Computed values

With GGA-PBEsol, we obtain for the (110) surface of NaTaN2 [I-42d] (15.0 Å film) an ionization energy of 3.8 eV.
Calculations on the Sc5Ru4In(101) surface [P4/mmm] (12.6 Å film) with r²SCAN+rVV10 yield a work function of 3.7 eV.